Calculated properties

Mg3HgSe2Te2 (space group Amm2); GAM; energy at which optical absorption first reaches 10 per micrometre 2.253 eV; reflectance (589 nm) 24.75 %; n at 589 nm 2.939; extinction coefficient at 589 nm 0.326; n at 193 nm 2.001; extinction coefficient at 193 nm 2.138